Calculated properties

formula; case; theory; remark; result
SiCl2CH3* dissociation to SiClCH3* + Cl* at the (111) surface of iridium; -; harmonic transition-state theory on optB88-vdW//rev-vdW-DF2; the same calculation in rev-vdW-DF2 missed its lab check on barriers; "log10 of the forward rate constant in s⁻¹ (200 °C) 8.4; log10 of the forward rate constant in s⁻¹ (300 °C) 9.1; log10 of the forward rate constant in s⁻¹ (400 °C) 9.6; log10 of the backward rate constant in s⁻¹ (300 °C, per site at unit coverages) 6.6"
amorphous SiO2 with 4.1 OH per 100 Å² of surface; "reaction O-H* + Hf(MeCp)2Me(OMe) → O-Hf(MeCp)2Me* + MeOH (Hf(MeCp)2Me(OMe) = methoxo(methyl)bis(methylcyclopentadienyl)hafnium) at a full inhibitor layer of (dimethylamino)trimethylsilane (bound by SiMe3(NMe2) + H* → SiC3H9* + C2H7N; 2.8 per nm²), less one molecule per cell,, 1.45 nm² supercell, gas pressure 10 Pa"; transition-state theory on optB88-vdW//r²SCAN+rVV10; "not checked against measurements; one patch of a glass that a learned potential made; the separated products may be too high; the slab has a lower form; with estimated vibrations"; "Arrhenius activation energy of desorption of the gaseous product (250 °C) 0.58 eV; log10 of the rate constant of desorption of the gaseous product in s⁻¹ (250 °C) 11.2"
bare Mo(110); "reaction C4H10O3P* → C4H10O2P* + O* at a full inhibitor layer of butylphosphonic acid (bound by BuPO3H2 → PC4H10O3* + ½ H2; 5.9 per nm²), 1.54 nm² cell"; RPBE//r²SCAN+rVV10; "r2SCAN+rVV10 missed its lab check on layers' densities and losses; a structure isn't fully relaxed; other bonds change too"; activation barrier 1.45 eV
non-crystalline In–Ga–Zn oxide with [In]:[Ga]:[Zn] = 4:2:3; "O atom (bonded to 2 In, 1 Ga and 1 Zn; 2.23 Å from the defect) at an O vacancy holding two H (charge +2; as one H on metal and a hydroxyl; the missing O was bonded to 2 In and 2 Ga; nearest metals Ga at 1.8 Å, Ga at 2.2 Å, In at 2.4 Å, In at 2.5 Å and Zn at 3.5 Å)"; r²SCAN; "such values missed their lab check; a learned potential made the glass; the sign means little, as η is near 1"; "quadrupole coupling C_Q of ¹⁷O -3.00 MHz; field-gradient asymmetry η 0.99"
non-crystalline In–Ga–Zn oxide with [In]:[Ga]:[Zn] = 1:3:2; O atom (neighbours Ga at 1.88 Å (which has 4 O), Ga at 1.91 Å (4 O), Zn at 2.00 Å (5 O), In at 2.30 Å (5 O)), quenched structure 3, no defects, broadening of 1 eV, energy axis shifted so the ZnO peak matches experiment; r²SCAN with half a core hole; "such values missed their lab check; a learned potential made the glass"; "onset of the O K-edge absorption (where the cross-section reaches 0.25 Mb) 532.81 eV; centroid of the O K-edge absorption (over 528 to 548 eV) 539.22 eV; peak energy of the O K-edge absorption (1st of 2 peaks) 534.8 eV; peak energy of the O K-edge absorption (2nd of 2 peaks) 538.2 eV"
amorphous InGaZnO4; O atom (bonded to 1 In and 2 Ga at 1.89 to 2.13 Å), defect-free, quenched sample 6; HSE06 on r²SCAN geometries; "such values missed their lab check; a learned potential made the glass"; quadrupole coupling C_Q of ¹⁷O -4.10 MHz
a shorted capacitor of tetragonal (P4mm) KNbO3 (001) between Ir-ended IrAl(001) electrodes; 17 cation planes thick, ending in NbO2, CsCl-type IrAl strained to fit the film, abrupt single-domain model, planes counted from the interface that the polarization points away from; r²SCAN+rVV10; "not checked against measurements; the electrode is strained by up to 6.1%"; "density of states at the Fermi level in cation plane 1 0.31 per eV per cation; density of states at the Fermi level in cation plane 2 0.0042 per eV per cation; density of states at the Fermi level in cation plane 3 0.026 per eV per cation; density of states at the Fermi level in cation plane 4 0.00048 per eV per cation; density of states at the Fermi level in cation plane 5 0.0052 per eV per cation; density of states at the Fermi level in cation plane 6 0.00013 per eV per cation"
the reaction CH2C(O)CHC(CH2)O* + O* → CH2C(O)CHC(CH)O* + OH* on Ru(10-11); -; harmonic transition-state theory on r²SCAN+rVV10//rev-vdW-DF2; the same calculation in rev-vdW-DF2 missed its lab check on barriers; "log10 of the forward rate constant in s⁻¹ (200 °C, per site at unit coverages) -5.4; log10 of the forward rate constant in s⁻¹ (300 °C, per site at unit coverages) -2.1; log10 of the forward rate constant in s⁻¹ (400 °C, per site at unit coverages) 0.1; log10 of the backward rate constant in s⁻¹ (300 °C, per site at unit coverages) 2.9"
periclase (MgO); point defect Al(i), using elemental reference phases for the atomic chemical potentials; rev-vdW-DF2 with HSE06 band edges; "a lower state may be missing; an unsure finite-size correction; not checked against measurements"; "formation energy with Fermi level in mid gap 6.08 eV; most stable charge with Fermi level in mid gap 3 e"
SiCl2OC(CH3)(CHC(CH3)(O)) adsorbate on the Co/Si-terminated (100) surface of CoSi; -; rev-vdW-DF2; -; "net Bader charge on the adsorbate -0.90 e; work function change on adsorption (one adsorbate per 1.56 nm²) 0.07 eV; highest harmonic wavenumber of the adsorbate 3064 cm-1"
three-coordinated Si defect (2 × N, 1 × O neighbors) near the interface of Si(001) with Si4O5N2; 1.9 angstroms inside the Si4O5N2 (amorphous) from interface 1; HSE06; one site in one model; "net spin moment (charge state +1) 0.00 μB; length of the Si atom's shortest bond, to O (charge state +1) 1.597 Å; intrinsic atomic orbital (IAO) charge of the Si atom (charge state +1) 1.62 e"
anatase TiO2 with 1 Ga for Ti and 1 Ta for Ti in 16 formula units; lowest arrangement found, stress-free, space group Pmm2, the ideal anatase cell's axes a ≤ b; PBEsol; the same calculation in PBEsol on the r2SCAN+rVV10 structure missed its lab check; "optical permittivity along a 6.55; optical permittivity along b 6.52; optical permittivity along c 6.00"